## alpha-magnesium hydride(001) surface, d_slab = 18.0 Å
r2SCAN+D4 results
electron affinity (EA): 1.66 eV

## Al2PAs(11-20) surface [R3m], d_slab = 9.9 Å
HSE03 results
electron affinity (EA): 4.47 eV

## NaAuSe(11-20) surface [P63/mmc], d_slab = 6.6 Å
GGA-PBEsol results
electron affinity (EA): 3.90 eV

## In2SeS [P63mc], free-standing 2D crystal, 3L
HSE06@PBE results
remark: doubtful
electron affinity (EA): 4.32 eV

## Sn2GeSi [R3m], (11-20) surface, 4.3 Å film, hydrogen-capped
r2SCAN+D3(BJ) results
electron affinity (EA): 3.04 eV

## WSTe [R3m], free-standing 2D crystal, 1 ML
GGA-PBE results
remark: doubtful
electron affinity (EA): 4.44 eV

## 1T-hafnium diselenide [P-3m1], free-standing 2D crystal, 4L
PBE+D3(BJ) results
electron affinity (EA): 5.09 eV

## Si2CGe(110) surface [I-42d], d_slab = 8.8 Å
r²SCAN results
electron affinity (EA): 4.80 eV

## In2AlAs2Sb(11-20) surface [P3m1], d_slab = 6.5 Å
HSE results
electron affinity (EA): 4.50 eV

## WMoS4 [Pm], free-standing 2D crystal, 3L
LDA results
remark: doubtful
electron affinity (EA): 4.52 eV

## thortveitite-type cadmium pyroarsenate(110) surface, d_slab = 10.9 Å
HSE06@PBE results
electron affinity (EA): 4.93 eV

## In3Sb3SeS2Te6, free-standing 2D crystal
HSE results
remark: doubtful
electron affinity (EA): 4.97 eV

## hexagonal zinc selenide(10-10) surface, d_slab = 6.9 Å
LDA results
electron affinity (EA): 4.11 eV
measured: ZnSe (cubic, F-43m): electron affinity 4.09 eV

## CaC2-type barium peroxide(001) surface, d_slab = 10.3 Å
r2SCAN+rVV10 results
electron affinity (EA): 1.87 eV

## antifluorite sodium telluride(311) surface, d_slab = 8.7 Å
LDA results
electron affinity (EA): 2.45 eV

## tetradymite-type Bi2Se2Te, free-standing 2D crystal, 1 ML
PBE0@PBE results
electron affinity (EA): 4.27 eV